First-principles data

formula	space group	case	method	remark	M_tot per cell [Bohr magnetons]	largest atomic spin magnetic moment [Bohr magnetons]
InGa3Te3S	P3m1	neutral Ga vacancy (site 2 of 3), 32-atom cell	HSE06+D3(BJ)	doubtful	0.500	0.093